First-principles data

Crystal, Functional, Remark, Harmonic free energy of adsorption at 10 Pa and 200 °C [eV], Harmonic free energy of adsorption at 10 Pa and 300 °C [eV], Harmonic free energy of adsorption at 10 Pa and 400 °C [eV]
NHNH* on Pt(111), r2SCAN+rVV10//rev-vdW-DF2, the same calculation in rev-vdW-DF2 missed its lab check on binding energies, -0.65, -0.38, -0.12
AlF3 on the Al/Ni-terminated (110) surface of NiAl, r2SCAN+rVV10//rev-vdW-DF2, the same calculation in rev-vdW-DF2 missed its lab check on binding energies, -0.92, -0.67, -0.42